DFT results

| formula | symmetry | experimental value | method | result |
|---|---|---|---|---|
| OsPZr | P-62m | - | PBEsol, fully quasi-harmonic | mean linear thermal expansion at 300 K in the full quasi-harmonic approximation by PBEsol 10.7 10⁻⁶/K |
| Zr5Sb3As | P63/mcm | - | GGA-PBEsol | mean linear thermal expansion at 300 K in the full quasi-harmonic approximation by PBEsol 11.0 10⁻⁶/K; share of the other modes' expansion at 300 K that stiffening modes cancel, by PBEsol 0.0 %; mismatch with 8 × 10⁻⁶/K of the mean linear thermal expansion from 300 to 1000 K by PBEsol 2.9 10⁻⁶/K |
| B2 AuZn | Pm-3m | linear thermal expansion coefficient 16.4 10⁻⁶/K (293 K) | GGA-PBEsol | mean linear thermal expansion at 300 K in the full quasi-harmonic approximation by PBEsol 33.4 10⁻⁶/K; share of the other modes' expansion at 300 K that stiffening modes cancel, by PBEsol 0.0 % |
| GeLaRuSi<sub>2</sub> | I4mm | - | GGA-PBEsol | mean linear thermal expansion at 300 K in the full quasi-harmonic approximation by PBEsol 9.3 10⁻⁶/K; share of the other modes' expansion at 300 K that stiffening modes cancel, by PBEsol 0.0 % |